Computed values

[r2SCAN molecular dynamics] F-modified Al(100) (0.8 F nm⁻² added to the bare surface), recoil ejection of AlF from the surface, outward-normal kick to the whole AlF group incl. shared ligands, 8 Al-Al and 1 F-Al bonds to the surface, Al 1.16 Å below the highest atom, 1.27 nm² cell, 0 K, single trajectory at 3.124 eV recoil: normal translational energy of AlF at t = 161.05 fs = 0.28 eV